DFT results

cubic SnIn2 (Fm-3m), in the unit cell of Mg2Sn / optB86b-vdW / mean Fermi velocity: 9.779 10⁵ m/s
dhcp lanthanum, initial space group P63/mmc / r²SCAN (remark: doubtful) / mean Fermi velocity: 2.572 10⁵ m/s
ZnIn (C2/m) / PBE (remark: doubtful) / mean Fermi velocity: 13.12 10⁵ m/s
tetragonal In2NAs (P-4m2) / PBEsol / mean Fermi velocity: 2.731 10⁵ m/s
hexagonal ordered Hf0.5Zr0.5N (P-6m2), uniaxial [1-100] strain of +0.5% / optB86b-vdW (remark: doubtful) / mean Fermi velocity: 4.623 10⁵ m/s
PaN (Fm-3m) / rev-vdW-DF2 (remark: doubtful) / mean Fermi velocity: 3.736 10⁵ m/s
orthorhombic barium monogermanide (Cmcm) / PBE (remark: doubtful) / mean Fermi velocity: 3.604 10⁵ m/s
Zr3Sc (Pm-3m), on the lattice of CeZr3 / revPBE / mean Fermi velocity: 2.794 10⁵ m/s
L11 CuPt, (0001) in-plane biaxial strain of +1% / PBE / mean Fermi velocity: 6.939 10⁵ m/s / energy relative to the unstrained cell: 2.935 meV/atom / mean in-plane stress, positive in tension: 3.450 GPa
cubic Sn3Na (Pm-3m), ε = +2.4% along [001], all other strain components zero / PW91 (remark: doubtful) / mean Fermi velocity: 6.863 10⁵ m/s
Heusler SnFe2Ti (Fm-3m), (001) in-plane biaxial strain of +1% / PBEsol / mean Fermi velocity: 1.808 10⁵ m/s / energy relative to the unstrained cell: 2.781 meV/atom / mean in-plane stress, positive in tension: 3.839 GPa
monoclinic ordered Sn0.5Ge0.5 (C2/m) / revTPSS (remark: doubtful) / mean Fermi velocity: 9.199 10⁵ m/s